## cubic ordered Si₀.₅Sn₀.₅ in I2₁3, no. 199, (1 1 0) surface plane, film thickness: 10.1 Å, termination: H
LDA results
remark: doubtful: it includes the strain energy of another functional's geometry
E_surf with the bulk solid and H₂ molecules as reference states: 0.276 J/m²

## orthorhombic Ge₂Sn in Imma, no. 74, (1 1 0) surface plane, film thickness: 11.9 Å, termination: H
MACE-MPA-0 (machine-learned potential) results
E_surf with the bulk solid and H₂ molecules as reference states: 0.320 J/m²